Calculated properties

Compound  Symmetry  System  Method  Remark  Result
ZnInGaO4  R3m  N on O's site, ordered model, (3 Ga + 1 Zn)-coordinated O site, charge -1, no free-carrier scattering, 1e20 defects/cm³  HSE06 (partly with r²SCAN force constants) + T-matrix and Boltzmann transport  the same calculation in r2SCAN missed its lab check on dopants that give free carriers; the real, disordered material conducts heat much less well  mean phonon-defect scattering rate at 1.5 THz (mass perturbation only) 0.00037 ns⁻¹
carbon  Fd-3m, cubic  substitutional Zn dopant (Zn$_{C}$), neutral, 2 unpaired electrons, 1e20 defects/cm³  HSE06 (partly with r²SCAN force constants) + T-matrix and Boltzmann transport  the same calculation in r2SCAN missed its lab check; leaves out scattering by the defect's spin or reorientation; rough, as its spin state depends on the k-points  mean phonon-defect scattering rate at 4 THz (mass perturbation only) 1.0 ns⁻¹; mean phonon-defect scattering rate at 6 THz (mass perturbation only) 8.4 ns⁻¹; mean phonon-defect scattering rate at 8 THz (mass perturbation only) 62 ns⁻¹; mean phonon-defect scattering rate at 12 THz (mass perturbation only) 320 ns⁻¹; mean phonon-defect scattering rate at 16 THz (mass perturbation only) 83 ns⁻¹; mean phonon-defect scattering rate at 24 THz (mass perturbation only) 74 ns⁻¹